Q: What does PBEsol give for Rh2Cu3Al3 (space group P-62m)?
A: The electrical resistivity at 300 K is 12.4 μΩ·cm.

Q: What does r²SCAN give for trigonal Lu₃N₂ (space group P3̄m1) (at the lattice parameters of Sc₃N₂)?
A: The electrical resistivity at 300 K is 16.5 μΩ·cm.

Task: estimate the PBEsol result for tetragonal LaZn₂P₂ (space group I4/mmm).
Answer: electrical resistivity at 300 K 34.3 μΩ·cm

Task: estimate the PBEsol result for Sc3IrGa2AlGe2 (space group Amm2).
Answer: electrical resistivity at 300 K 37.5 μΩ·cm